First-principles data

Crystal & Symmetry & Case & Functional & Remark & Result \\
\hline
2H-CuScO$_{2}$ & #194 & +1.6% (0001) biaxial strain, out-of-plane dimension fixed & rigid-ion Morse (force field) & - & energy difference ΔE with respect to the unstrained lattice 5.748 meV atom⁻¹; mean in-plane stress (negative in compression) 4.354 GPa \\
MnTm$_{2}$BaO$_{5}$ & #140 & - & DFT-r2SCAN & 4f levels left out & computed k-mesh bandgap (can be wider than the actual bandgap, values under 0.1 eV given as 0) 2.64 eV \\
Nb3W4Mo & Cmm2 & -2% biaxial strain in the (001) plane & vdW-DF & - & volume 16.9 Å³ per atom \\
ordered IrPdGe$_{0.5}$Si$_{0.5}$ & #156 & (10$\bar{1}$0) biaxial strain, ε = +0.5% & DFT-PBE & - & volume 15.3 Å³ per atom \\
AlPtMo$_{6}$ & #200 & - & SevenNet-0 (machine-learned potential) & - & G$_{H}$ 85.76 GPa; Hill Young's modulus E$_{H}$ 231.4 GPa; second-order elastic constant C$_{11}$ 465.8 GPa; second-order elastic constant C$_{12}$ 151.2 GPa; second-order elastic constant C$_{44}$ 55.73 GPa; ν (Hill average) 0.349 \\
ordered Sn$_{0.125}$Si$_{0.875}$ & #8 & - & GFN1-xTB (tight binding) & - & volume 22.9 Å³ per atom \\
ordered Mg$_{0.25}$Cd$_{0.25}$Zn$_{0.5}$Te & #115 & - & MACE-MPA-0 (machine-learned potential) & - & formation enthalpy -0.58 eV per atom \\
AlScLuYO$_{6}$ & #146 & - & DFT-r2SCAN & doubtful & hole effective mass m$_{h}$* harmonically averaged over directions 1.941 m_e \\
zinc-blende gallium mononitride & - & +2.4% (001) biaxial strain, out-of-plane dimension fixed & PBE+D3(BJ)-ATM & - & min. optical phonon freq. at Γ (imag. as negative) 490.3 cm⁻¹ \\
GaSBr & Pmmn & - & rev-vdW-DF2 & - & volume 23.1 Å³ per atom \\
GaAlO$_{3}$ & #8 & - & PET-OMAD-S (machine-learned potential) & - & volume 10.0 Å³ per atom \\
PbCdSe2 & P3m1 & at 2 GPa & DFT-PBE & doubtful & hole effective mass m$_{h}$* harmonically averaged over directions 0.612 m_e \\